Computed values

compound, space group, system, theory, remark, E_surf [J m-2]
β-Ga₂O₃, C2/m, "(100) face, film thickness 17.9 Å", SevenNet-l3i5 (machine-learned potential), -, 0.44
MoSi2-type Al₂Fe, I4/mmm, "(110) face, film thickness 8.4 Å", DFT (PBEsol), doubtful, 2.11
CsCl-type AlPt, -, "(110) face, film thickness 10.9 Å", WC, doubtful: it includes the strain energy of another functional's geometry, 1.24
orthorhombic CaH₄Sr, Pmn2₁, "(100) face, film thickness 5.6 Å", PET-OMat-S+D3(BJ) (machine-learned potential), -, 0.80